Calculated properties

Q: What does PBEsol+DMFT give for tetragonal ordered Ni3In0.5Al0.25Ga0.25 (space group I4/mmm, No. 139)?
A: The largest local d moment surviving at long times in the paramagnet is 0.202 μB, the maximum instantaneous local moment of a d shell is 1.017 μB and the quasiparticle mass renormalization is 1.774.

Task: estimate the PBEsol+DMFT result for orthorhombic lithium ruthenium phosphide (LiRu2P) (space group Cmcm, No. 63).
Answer: largest local d moment surviving at long times in the paramagnet 0.080 μB, maximum instantaneous local moment of a d shell 1.463 μB and quasiparticle mass renormalization 1.169

Q: What does PBEsol+DMFT give for Ru2PtAl3 (space group P4/mmm) (at 20 GPa)?
A: The largest local d moment surviving at long times in the paramagnet is 0.058 μB, the maximum instantaneous local moment of a d shell is 1.321 μB and the quasiparticle mass renormalization is 1.083.

Q: What does PBEsol+DMFT give for trigonal niobium tin selenide (NbSn3Se8) (space group P3m1, No. 156)?
A: The largest local d moment surviving at long times in the paramagnet is 0.332 μB, the maximum instantaneous local moment of a d shell is 1.730 μB and the quasiparticle mass renormalization is 1.236.

Q: What does PBEsol+DMFT give for tetragonal Mn-Ni compound Mn3Ni (space group I4/mmm, No. 139)?
A: The largest local d moment surviving at long times in the paramagnet is 1.075 μB, the maximum instantaneous local moment of a d shell is 2.323 μB and the quasiparticle mass renormalization is 2.208.

Q: What does PBEsol+DMFT give for rhombohedral rubidium rhodium sulfide (RbRhS2) (space group R3m, No. 160) (using the CsRhS2 cell parameters)?
A: The largest local d moment surviving at long times in the paramagnet is 0.040 μB and the maximum instantaneous local moment of a d shell is 1.163 μB.

Q: What does PBEsol+DMFT give for Fe5PtPdNi3 (space group Amm2)?
A: The largest local d moment surviving at long times in the paramagnet is 2.440 μB and the maximum instantaneous local moment of a d shell is 2.698 μB.

Task: estimate the PBEsol+DMFT result for tetragonal Mn-Fe-Co-Ni compound MnFeCoNi (space group I-4m2, No. 119) (P = 3 GPa).
Answer: largest local d moment surviving at long times in the paramagnet 1.851 μB, maximum instantaneous local moment of a d shell 2.641 μB and quasiparticle mass renormalization 2.968

Q: What does PBEsol+DMFT give for monoclinic MnGeSe4 (space group C2/m, No. 12)?
A: The largest local d moment surviving at long times in the paramagnet is 3.358 μB and the maximum instantaneous local moment of a d shell is 3.582 μB.

Q: What does PBEsol+DMFT give for Fe4IrPdGe2 (space group P-4m2)?
A: The largest local d moment surviving at long times in the paramagnet is 2.428 μB and the maximum instantaneous local moment of a d shell is 2.666 μB.

Q: What does PBEsol+DMFT give for ScNb2In3 (space group Cmmm)?
A: The largest local d moment surviving at long times in the paramagnet is 0.105 μB, the maximum instantaneous local moment of a d shell is 1.744 μB and the quasiparticle mass renormalization is 1.090.

Task: estimate the PBEsol+DMFT result for TaNi4 (space group R-3m).
Answer: largest local d moment surviving at long times in the paramagnet 0.366 μB, maximum instantaneous local moment of a d shell 1.057 μB and quasiparticle mass renormalization 2.201